Computed values

HfZr3C in Pm-3m / PBEsol / theoretical bandgap energy 0.0 eV
Hf2ZrGa3Al6 in Fmmm / WC / electronic DOS in a window of about ±0.4 eV centered on the Fermi energy 0.316 states/eV per atom
tetragonal Sn₂Mn in I4/mcm / rev-vdW-DF2 / heat of formation 0.0 eV per atom; vs lab value: formation enthalpy = -27.4 kJ/mol (tetragonal, 298 K)
monoclinic CdMg₃S₃Se in Cm / PBEsol / heat of formation -1.2 eV per atom